## Hf(HCl)(NH) on the mixed hafnium/nitrogen-terminated HfN (100) surface
rev-vdW-DF2 results
remark: the program warned about an electronic state; some starts fell apart, so it may be short-lived
shortest Hf–N bond length between adsorbate and surface: 2.17 Å
shortest Hf-Hf bond length at the adsorbate/surface interface: 2.98 Å
shortest N–Hf bond length between adsorbate and surface: 2.33 Å
internal Hf-Cl bond length of the adsorbate: 2.52 Å
internal Cl-H bond length of the adsorbate: 1.46 Å
internal Hf-N bond length of the adsorbate: 2.01 Å